## bixbyite alumina
r²SCAN results
effective mass of electrons: 0.40 m_0

## hexagonal InTe (indium monotelluride) (space group P63/mmc), in the InSe lattice
PBE+D3(BJ) results
average nearest-neighbor distance ⟨d_NN⟩: 2.716 Å
average nearest-neighbor distance at the 3-coordinate Te site: 2.762 Å

## tetragonal BaPbTi2O6 (barium lead titanium oxide) (space group P4/mmm)
PBE results
theoretical VBM–CBM gap: 1.91 eV

## Ga4PAs3 (space group P3m1), at 6 GPa
PW91 results
effective mass of electrons: 0.14 m_0
experimental value: GaP0.25As0.75 (alloy, F-43m): electron mass 0.15 m_e (5.7e+18 carriers per cm³, 300 K, n-type, reflectivity and Faraday rotation)

## monoclinic K2Y2S3O (space group Pm)
PBE results
V/N: 24.4 Å³/atom

## monoclinic ZrTiV2Co4Si4 (space group Pm), under biaxial strain of -2% in the (001) plane
PBEsol results
mean density of states in a window of roughly ±0.4 eV centred on E_F: 0.801 states/eV per atom

## tetragonal CoRuV4 intermetallic (space group P4/mmm)
r²SCAN results
remark: doubtful: it includes the strain energy of another functional's geometry
ΔE_f: 0.39 eV atom⁻¹

## trigonal AlB2P3 (space group P3m1)
PET-MAD-S 1.6 (machine-learned potential) results
ΔE_f: -0.32 eV atom⁻¹

## Cd2SSe (space group Cm)
PBE results
lattice parameter along the a axis: 22.30 Å
b: 4.292 Å
cell length c: 7.000 Å
density: 4.994 g/cm3
average nearest-neighbor distance ⟨d_NN⟩: 2.599 Å
conventional unit-cell parameter β: 90.00 degrees

## rhombohedral VW2N3 (vanadium tungsten nitride) (space group R32), R32 configuration, 67% heteroatomic pairs
LDA results
lattice parameter along the a axis: 4.836 Å
cell length c: 8.268 Å
density: 13.70 g/cm3
average nearest-neighbor distance ⟨d_NN⟩: 2.108 Å

## cubic Na3AsSe3 (space group P213), (001)-plane biaxial strain: +2.4%, cell clamped out of plane
PBEsol results
remark: doubtful: the k-points may have missed a band edge, or a crossing of bands
theoretical VBM–CBM gap: 2.01 eV

## YLuAl2O6 (space group I-42m)
r²SCAN results
effective mass of electrons: 0.67 m_0

## orthorhombic MgSnSiO5 (space group Amm2), [001] axis strained uniaxially by +0.8%
r²SCAN results
effective mass of electrons: 0.38 m_0

## rhombohedral ZrTiN2 (zirconium titanium nitride) (space group R-3m)
LAK results
remark: doubtful: it includes the strain energy of another functional's geometry
ΔE_f: -1.77 eV atom⁻¹

## cubic CaSrZrSnO6 (space group F-43m)
PBEsol results
V/N: 13.6 Å³/atom

## Ru3Ni5Ge2Si2 (space group P3m1), +1.6% biaxial strain in the (0001) plane, other dimensions held
MACE-MPA-0 (machine-learned potential) results
strain energy per atom: 10.01 meV/atom
mean in-plane stress (negative in compression): 7.804 GPa

## rhombohedral CaGe2 (calcium digermanide) (space group R-3m), in the CaSi2 lattice
PBEsol results
theoretical VBM–CBM gap: 0.00 eV

## trigonal HfZrS3Se (space group P3m1)
PBE+D3(BJ) results
ΔE_f: -1.60 eV atom⁻¹

## MgCr4O8 (space group F-43m)
PBE results
lattice parameter along the a axis: 8.338 Å
density: 4.128 g/cm3
average nearest-neighbor distance ⟨d_NN⟩: 1.949 Å
shortest O–neighbor distance in the first coordination shell: 1.930 Å
d_max from O to its first coordination shell: 2.005 Å

## tetragonal LuTaO4 (lutetium tantalate) (space group P-4m2)
PBEsol results
remark: without LO-TO splitting
highest Γ-point phonon frequency: 672 cm-1

## rhombohedral Cs6OCl4 (space group R-3c), [0001] axis strained uniaxially by -1%
LDA results
theoretical VBM–CBM gap: 2.08 eV

## rhombohedral ZnGeN2 (zinc germanium nitride) (space group R3m), under +0.75% shear between [11-20] and [1-100]
revPBE+D3(BJ) results
frequency of the lowest Γ-point optical mode (negative values denote imaginary frequencies): 115.4 cm-1

## CdI2 (cadmium iodide), sheet
PET-MAD-S 1.6 (machine-learned potential) results
frequency of the lowest Γ-point optical mode (negative values denote imaginary frequencies): 50.68 cm-1

## rhombohedral MgHgSeTe (space group R3m)
LDA results
hole conductivity effective mass (directional harmonic mean): 0.100 m_0